crystal & space group & system & functional & remark & result \\
\hline
B20 CoSi & P2$_1$3 & uniaxial strain ∥ [111]: -1.5% & vdW-DF2 & - & strain energy E$_s$ 2.071 meV/atom; σ$_{uniaxial}$ (tensile > 0) -3.867 GPa \\
Eu2FeH6 & Fm-3m & -0.5% biaxial strain in the (001) plane & DFT (r2SCAN) & - & largest on-site spin moment 6.792 μB; strain energy E$_s$ 0.225 meV/atom; average in-plane normal stress (+ tensile, − compressive) -0.687 GPa \\
Cd5BeS4Se2 & Pmm2 & - & DFT (PBEsol) & without LO-TO splitting & maximum zone-center phonon frequency (no LO-TO splitting) 501 1/cm \\
LaRu$_2$SiP & I4mm & - & hybrid DFT (HSE06) & doubtful: it includes the strain energy of another functional's geometry & ΔH$_f$ -1.18 eV atom⁻¹ \\
Ta-Cr compound Ta$_5$Cr & C2/m & uniaxial strain ∥ [001]: -1% & PET-OMat-S (machine-learned potential) & without LO-TO splitting & maximum zone-center phonon frequency (no LO-TO splitting) 218 1/cm \\
KRbNa$_2$ZrTe$_4$ & P2 & - & SG4 & - & hole effective mass m$_h$* harmonically averaged over directions 0.889 m₀ \\
CdGaSbSe & R3m & - & DFT (r2SCAN) & - & V/N 28.9 Å3/atom \\
CaPtCN & P4/nmm & - & MACE-MPA-0 (machine-learned potential) & - & minimum optical phonon frequency ω$_{min}$ at the Γ point (imaginary modes negative) -41.29 1/cm \\
scandium rhodium selenide ScRhSe & F$\bar{4}$3m & in the unit cell of ScRhTe & WC & - & calculated band-gap energy 0.00 eV \\
ordered Zr$_{0.5}$Ti$_{0.5}$V$_5$ & C2/m & - & DFT (r2SCAN) & - & V/N 14.4 Å3/atom \\
Mg2Cd2Se3S & P1 & - & SCAN+rVV10 & - & V/N 25.5 Å3/atom \\
Zn2STe & P-4m2 & +1.6% uniaxial strain along [001], other dimensions held & DFT (r2SCAN) & - & strain energy E$_s$ 1.414 meV/atom; σ$_{uniaxial}$ (tensile > 0) 1.329 GPa \\
Ru-Ni-Cu compound RuNi$_2$Cu & P$\bar{6}$m2 & - & hybrid DFT (HSE06) & - & minimum optical phonon frequency ω$_{min}$ at the Γ point (imaginary modes negative) 91.32 1/cm \\
Cd2SnO4 & Pbam & +2.4% biaxial strain in the (100) plane & DD-r²SCANH & - & calculated lowest direct bandgap 2.703 eV \\
barium hafnium titanium oxide Ba$_3$Hf$_2$TiO$_9$ & P$\bar{3}$m1 & - & SevenNet-0 (machine-learned potential) & - & G$_H$ 95.79 GPa; Hill-averaged Young's modulus 239.5 GPa; c$_{11}$ 288.1 GPa; c$_{12}$ 96.40 GPa; c$_{13}$ 95.69 GPa; c$_{33}$ 287.2 GPa \\
yttrium scandium oxide YSc$_3$O$_8$ & Cm & - & DFT (PBEsol) & doubtful: two programs disagree under PBEsol & calculated band-gap energy 3.47 eV \\